Al3Ni (#62), 0.2 at.% Ni-rich / PBEsol + dilute-defect thermodynamics (remark: the same calculation in r2SCAN missed its lab check on diffusion in compounds; a lower path may exist) / Q_eff (E_f + E_m) for diffusion via Ni vacancies, ∥ a, 300 °C: 4.47 eV / E_a = E_f + E_m for diffusion along [100] mediated by Al antisite-vacancy pairs at 300 °C, effective value: 7.25 eV / E_a = E_f + E_m for diffusion along [100] mediated by Ni antisite-vacancy pairs at 300 °C, effective value: 2.14 eV
Ni2Si (#62), 0.2 at.% Ni-rich / RPBE + dilute-defect thermodynamics (remark: the same calculation in r2SCAN missed its lab check on diffusion in compounds) / sum of effective vacancy formation and migration energies for Ni vacancy diffusion along b at 300 °C: 1.88 eV / sum of effective vacancy formation and migration energies for Si vacancy diffusion along b at 300 °C: 2.16 eV / effective activation energy for diffusion along b via the Ni antisite-vacancy pair at 300 °C (formation + migration): 1.35 eV / effective activation energy for diffusion along b via the Si antisite-vacancy pair at 300 °C (formation + migration): 4.99 eV / Q_eff for Ni interstitial-mediated diffusion, ∥ b, 300 °C (E_f + E_m): 2.97 eV / Q_eff for Si interstitial-mediated diffusion, ∥ b, 300 °C (E_f + E_m): 5.06 eV